Calculated properties

Task: estimate the r²SCAN result for URuP in Pnma.
Answer: volume 17.1 Å³ per atom

Task: estimate the r2SCAN+U result for potassium tetrachloridoferrate(III) (KFeCl4) in I-4 (remark: the magnetic order is undecided).
Answer: net moment 0.83 μB per atom

Task: estimate the r²SCAN result for Pd3CuZn2 in P4/mmm.
Answer: density 10.42 g/cm³, energy above competing phases 9 meV/atom, cohesive energy 3.66 eV/atom and states at Fermi level 0.28 per eV per atom

Q: What does r²SCAN give for Cs2Li3InS4 in I-42d?
A: The energy of formation is -1.41 eV per atom.